thermal ALD of CuAl2 on Al-terminated θ-CuAl2(001) from Cu(acac)2, then Al(CH3)3, then H2, doses: 10 Pa for 2 s then 100 Pa for 10 s then 100 Pa for 10 s, with 5 s purges, acac: acetylacetonate | a mean-field microkinetic model on rev-vdW-DF2 (worse than guessing on published processes) (remark: this model missed its lab check; the precursor already loosens a ligand as it lands; the model has no sink for the precursor's carbon, so any that stays limits growth; saturation is unsure, as dense layers rebuild the surface; the cycles deposit an excess of the co-reactant's metal, with solid Al2O3 favoured; the co-reactant alone keeps depositing its own metal; not yet steady) | net growth per cycle (GPC) of Cu at 400 °C 0.0068 atoms/nm²
thermal ALD of copper on Cu(111) with [CuCl]3 as the precursor, followed by O2 and then H2, doses: 10 Pa for 2 s then 100 Pa for 10 s then 100 Pa for 10 s, with 5 s purges | a mean-field microkinetic model on RPBE//rev-vdW-DF2 (worse than guessing on published processes) (remark: this model missed its lab check; growth may be false or begin too cold, as the functionals may put it too far downhill; saturation is unsure, as dense layers rebuild the surface; no growth of Cu) | net growth per cycle (GPC) of Cu at 300 °C 0.00 atoms/nm² | net growth per cycle (GPC) of Cu at 400 °C 0.00 atoms/nm²